Crystal  Space group  Method  Result
BaZnBi3  Pmn2_1, no. 31  r2SCAN+rVV10  ρλ along the worst axis 41.0 ×10⁻¹⁶ Ω m²
Fe2Co3Pt4  C2/m  r2SCAN  ρλ along the worst axis 15.7 ×10⁻¹⁶ Ω m²; spin polarisation of the current 61 %
La3Ag2Sn  Cmmm  r2SCAN  ρλ along the worst axis 22.4 ×10⁻¹⁶ Ω m²; spin polarisation of the current -4 %
TiCu4  Pnma, no. 62  r2SCAN  ρλ along the worst axis 19.8 ×10⁻¹⁶ Ω m²
BaAgSi2  Cmcm, no. 63  r2SCAN  ρλ along the worst axis 39.4 ×10⁻¹⁶ Ω m²
Zr3Ni  P4/mmm, no. 123  r2SCAN  ρλ along the worst axis 13.1 ×10⁻¹⁶ Ω m²
Ni12ZnSn3  P4/mmm, no. 123  r2SCAN  ρλ along the worst axis 25.1 ×10⁻¹⁶ Ω m²; spin polarisation of the current 23 %
LaMgRh2  P4/mmm, no. 123  r2SCAN  ρλ along the worst axis 31.0 ×10⁻¹⁶ Ω m²